Calculated properties

Q: What does hybrid DFT (HSE06) give for MnSnSe3 (space group R3)?
A: The net magnetic moment μ is 0.76 Bohr magnetons per atom.

Task: estimate the PBE+U result for Eu5Nb4O15 (space group P-3m1).
Answer: net magnetic moment μ 1.46 Bohr magnetons per atom

Task: estimate the DFT (PBE) result for BaFe2HfO6 (space group P4/mmm).
Answer: net magnetic moment μ 0.42 Bohr magnetons per atom

Q: What does DFT-LDA give for CrMoC2 (space group R-3m)?
A: The net magnetic moment μ is 0.37 Bohr magnetons per atom.

Task: estimate the DFT (r2SCAN) result for Cs2CrGe3O9 (space group P-1).
Answer: net magnetic moment μ 0.13 Bohr magnetons per atom

Task: estimate the MS2 result for IrCo2Ag (space group P4/mmm).
Answer: net magnetic moment μ 1.26 Bohr magnetons per atom

Task: estimate the TPSS result for FeCo (space group R-3m) (on the lattice of IrCo).
Answer: net magnetic moment μ 2.23 Bohr magnetons per atom
Experimentally, unstrained FeCo (ordered CsCl type, Pm-3m) has a saturation moment per atom of 2.5 μB (298 K, atomically ordered, approximate value).

Q: What does LAK give for Cu2In2O5 (space group P6_3/mmc)?
A: The net magnetic moment μ is 0.22 Bohr magnetons per atom.